First-principles data

Calculations on Mn2C in Pbcn with r²SCAN yield a shear modulus μ of 93 GPa and a Young's modulus E of 233 GPa. Calculations on ZnCu2CaO4 in P4_2/mmc with r²SCAN yield a shear modulus μ of 60 GPa and a Young's modulus E of 161 GPa. Calculations on TiRh4Al3 in P4/mmm with r²SCAN yield a shear modulus μ of 73 GPa and a Young's modulus E of 197 GPa. With r²SCAN, we obtain for Rh3Fe2Si in R-3m a shear modulus μ of 87 GPa and a Young's modulus E of 229 GPa. Calculations on AlPO4 in P2_1 with r²SCAN yield a shear modulus μ of 33 GPa and a Young's modulus E of 60 GPa. Experimentally, AlPO4 (berlinite, P3121) has a shear modulus of 33 GPa (298 K, isotropic average, constant electric field). With GGA-PBEsol, we obtain for RuFe3Y2 in R-3m a shear modulus μ of 49 GPa and a Young's modulus E of 130 GPa. With r²SCAN, we obtain for LiNd2RuO6 in P21/c a shear modulus μ of 62 GPa and a Young's modulus E of 160 GPa. With r²SCAN, we obtain for Al9Fe4 in P4/mmm a shear modulus μ of 65 GPa and a Young's modulus E of 162 GPa. Calculations on ThC in P6_3/mmc with r²SCAN yield a shear modulus μ of 62 GPa and a Young's modulus E of 163 GPa. Calculations on AlMoB2O6 in R-3 with r2SCAN+U yield a shear modulus μ of 117 GPa and a Young's modulus E of 297 GPa. With r2SCAN+rVV10, we obtain for InMgLaTe4 in I-4 a shear modulus μ of 17 GPa and a Young's modulus E of 44 GPa. Calculations on VN in P6_3/mmc with r²SCAN yield a shear modulus μ of 231 GPa and a Young's modulus E of 567 GPa. When VN (NaCl type, Fm-3m) is measured, the shear modulus is 142 GPa and the Young's modulus is 357 GPa. With r²SCAN, we obtain for akimotoite (MgSiO3) a shear modulus μ of 134 GPa and a Young's modulus E of 333 GPa. In the lab, MgSiO3 (R-3) shows a shear modulus of 132 GPa (ilmenite, 298 K, Voigt-Reuss-Hill average). In the lab, MgSiO3 (phase not stated) shows a Young's modulus of 90 GPa (ceramic). Calculations on Cu2Cs3Br9 in R-3c with r²SCAN yield a shear modulus μ of 6 GPa and a Young's modulus E of 14 GPa. With r²SCAN, we obtain for Li3NaN in Fd-3m a shear modulus μ of 16 GPa and a Young's modulus E of 41 GPa. With r²SCAN, we obtain for MoNaO2 in R-3m a shear modulus μ of 85 GPa and a Young's modulus E of 211 GPa.